| compound | system | functional | remark | bulk-referenced electron affinity (average of the two surfaces) [eV] |
|---|---|---|---|---|
| unsupported 8-cation-layer HfO2 (011) slab cleaved from the monoclinic P21/c phase | biaxially strained by -1.5%, no adsorbates | HSE06 on r²SCAN+rVV10 geometries | not checked against measurements; the k-mesh can miss a band edge | 2.16 |
| free-standing (110) slab of polar orthorhombic (Pca21) Hf0.5Zr0.5O2 with 12 cation layers | c-axis polarization, alternating hafnium and zirconium planes, uncovered surfaces | one-shot HSE06 on r²SCAN+rVV10 orbitals and geometries | not checked against measurements; the k-mesh can miss a band edge | 1.08 |
| free-standing slab model of the anatase (I41/amd) TiO2 (001) surface containing 4 cation layers | no adsorbates | r²SCAN+rVV10 | not checked against measurements; the k-mesh can miss a band edge | 4.69 |
| unsupported 8-cation-layer ZrO2 (100) slab cleaved from the monoclinic P21/c phase | no adsorbates | r²SCAN+rVV10 | not checked against measurements; the k-mesh can miss a band edge | 3.62 |
| 8-cation-layer free-standing (100) slab of NaCl-type MgO (Fm-3m) | no adsorbates | one-shot HSE06 on r²SCAN+rVV10 orbitals and geometries | not checked against measurements; the k-mesh can miss a band edge | -0.35 |
| a free-standing (01-12) film of 4 cation layers cut from α (corundum, R-3c) Ga2O3 | indexed on a 5.0 × 5.0 × 13.4 Å cell, bare | one-shot HSE06 on r²SCAN+rVV10 orbitals and geometries | not checked against measurements; the k-mesh can miss a band edge | 3.40 |